Computed values

Crystal & Symmetry & System & Method & Remark & Result \\
\hline
MgZn₂Te₃ & P3m1 & - & HSE06@PBE & - & computed minimum direct energy gap 2.237 eV \\
W3MoSe8 & Pm & - & PBE+D3(BJ) & - & formation energy -0.48 eV/atom \\
TiMoN2 & P-3m1 & (10-10) surface, 9.8 Å film & PBEsol & - & γ_surf 2.22 J m-2 \\
alpha-cristobalite germanium dioxide(001) surface & - & 12.6-Å-thick slab & vdW-DF & - & electron affinity 5.73 eV \\
FeCo2Ni & Cmmm & - & PBEsol & - & DOS within ~0.4 eV of E_F 1.021 states/eV per atom; spin polarisation of the electronic states near the Fermi level -63.96 %; maximum atom-resolved spin moment 2.597 Bohr magnetons \\
Mg2CdZnS4 & Pm & - & WC & - & conduction-band effective mass 0.21 m_0 \\
Ga₂AlP₂As & P3m1 & Sn substituting for P (Sn(P)) (next to 1 Al and 3 Ga), x_Sn = 25% & PBE+D3(BJ) & doubtful & total magnetic moment per cell 0.303 Bohr magnetons; maximum atom-resolved spin moment 0.060 Bohr magnetons \\
β-germanium nitride(0001) surface & P6₃/m & 6.2-Å-thick slab & PBE+D3 & - & electron affinity 5.02 eV \\
La₂CdSi & Amm2 & - & PBE & - & formation energy -0.46 eV/atom \\
ordered GeS₀.₂₅Te₀.₅Se₀.₂₅ & Pm & - & LDA & - & harmonic mean of the directional hole effective masses 0.526 m_0 \\
In₂GaN₃(100) surface & Cmc2₁ & 10.4-Å-thick slab & PBE & - & γ_surf 1.37 J m-2 \\
ordered In₀.₂₅Ga₀.₇₅Se & P3m1 & Fe substituting for Ga (Fe(Ga)) (site 2 of 3), site fraction 1/12 & PBE+D3(BJ) & - & lattice parameter a 3.851 angstrom; lattice constant c 15.81 angstrom; doped-site bond distance d_avg, averaged over the 4 nearest neighbours 2.391 angstrom; volume change per atom -0.870 % \\
VMnAlB₂(010) surface & Amm2 & 7.3-Å-thick slab & SevenNet-0 (machine-learned potential) & - & γ_surf 2.61 J m-2 \\
AlGa2As2Sb & P1 & - & PET-OMat-S+D3(BJ) (machine-learned potential) & - & Hill-averaged shear modulus G_H 36.03 GPa; Young's modulus (Voigt–Reuss–Hill average) 90.50 GPa; highest phonon frequency at q = 0 for the cell used in the calculation 353.4 cm⁻¹; energy of mixing ΔE_mix (reference states: Ga₃As₂Sb and Al₃As₂Sb, both in space group Imm2) 3.158 meV atom⁻¹ \\
covellite CuS & P63/mmc & Ag substituting for Cu (3-fold site), 16.7% Ag & r2SCAN & - & DOS within ~0.4 eV of E_F 0.311 states/eV per atom \\
Pt2Sn3 & P63/mmc & neutral B interstitial, 30-atom cell & PBE & doubtful & DOS within ~0.4 eV of E_F 0.336 states/eV per atom \\